First-principles data

DFT (r2SCAN) run on orthorhombic gallium(II) oxide (GaO) (space group Imm2), (010) surface, half a plane of O termination above Ga finished: surface formation energy = 1.34 J m-2
r2SCAN+rVV10 run on orthorhombic dirubidium tetrathiomolybdate (Rb2MoS4) (space group Pnma), (100) surface, S termination above Rb finished: surface formation energy = 0.28 J m-2
DFT (r2SCAN) run on monoclinic Ag1 F4 O1 V1 (space group P2_1/c), (001) surface, F termination above F finished: surface formation energy = 0.20 J m-2
DFT (r2SCAN) run on orthorhombic Ga2 S5 Sr2 (space group Pbca), (010) surface, S termination above S and 2 Sr finished: surface formation energy = 0.79 J m-2
DFT (r2SCAN) run on orthorhombic Ag2 Ge1 S3 (space group Cmc2_1), (110) surface, GeS2 termination above Ag finished: surface formation energy = 0.32 J m-2
DFT (r2SCAN) run on orthorhombic Ba4 F4 Ga2 Mn1 S6 (space group Cmce), (001) surface, half a plane of F termination above Ga finished: surface formation energy = 0.53 J m-2
DFT (r2SCAN) run on L12 ZrPt3 (space group Pm-3m), (111) surface, ending in ZrPt3 over ZrPt3 finished: surface formation energy = 1.84 J m-2
DFT (r2SCAN) run on orthorhombic Ba6 Ge5 N2 (space group Pmmn), (010) surface, Ge termination above Ba finished: surface formation energy = 0.69 J m-2
r2SCAN+rVV10 run on tetragonal Ag1 Al1 Cd2 Se4 (space group I-42m), (101) surface, half a plane of Ag termination above Se finished: surface formation energy = 0.52 J m-2
DFT (r2SCAN) run on monoclinic Ag3 P2 S8 Y1 (space group C2/c), (001) surface, P termination above 2 S and S finished: surface formation energy = 0.44 J m-2
DFT (r2SCAN) run on hexagonal dilithium peroxide (space group P6_3/mmc), (0001) surface, half a plane of Li termination above O finished: surface formation energy = 0.97 J m-2
DFT (r2SCAN) run on Y6C2PSe3 (space group C2/m), (20-1) surface, ending in half a plane of Se over 2 Y finished: surface formation energy = 1.28 J m-2
r2SCAN+rVV10 run on triclinic Ca1 H6 O16 S4 (space group P-1), (011) surface, O (out of SO3) termination above H, SO2 (out of SO3) and O finished: surface formation energy = 0.35 J m-2
r2SCAN+U+rVV10 run on tetragonal dirubidium manganese tetrachloride (Rb2MnCl4) (space group I4/mmm), (101) surface, half a plane of Cl termination above Rb finished: surface formation energy = 0.35 J m-2
DFT (r2SCAN) run on simmonsite (Na2LiAlF6), (10-1) surface, F termination above F finished: surface formation energy = 0.62 J m-2
DFT (r2SCAN) run on cubic Hf3 N1 Ta1 (space group Pm-3m), (111) surface, half a plane of N termination above Hf3Ta finished: surface formation energy = 2.50 J m-2
r2SCAN+rVV10 run on triclinic Cu1 P10 (space group P-1), (011) surface, P termination above 3 P finished: surface formation energy = 0.16 J m-2
DFT (r2SCAN) run on tetragonal aluminium nitride (AlN) (space group P4_2/mnm), (001) surface, AlN termination above AlN finished: surface formation energy = 2.86 J m-2
DFT (r2SCAN) run on rhombohedral barium fluorogermanate (BaGeF6) (space group R-3m), (11-20) surface, 2 F termination above BaGeF2 finished: surface formation energy = 0.31 J m-2
DFT (r2SCAN) run on orthorhombic Mo1 Pt1 (space group Pmma), (001) surface, Pt termination above Mo finished: surface formation energy = 2.38 J m-2
DFT (r2SCAN) run on tetragonal Au4 Cd2 Sr1 (space group I4/mmm), (101) surface, 2 Au termination above Cd finished: surface formation energy = 0.82 J m-2
DFT (r2SCAN) run on hexagonal Mg1 Pd1 Sm1 (space group P-62m), (10-10) surface, Sm termination above Pd finished: surface formation energy = 1.17 J m-2
DFT (r2SCAN) run on monoclinic Fe1 Si2 Y1 (space group P2_1/m), (001) surface, Si termination above Y finished: surface formation energy = 1.59 J m-2
DFT (r2SCAN) run on monoclinic F4 Na2 Pd1 (space group P2_1/c), (100) surface, Na termination above 2 F finished: surface formation energy = 0.35 J m-2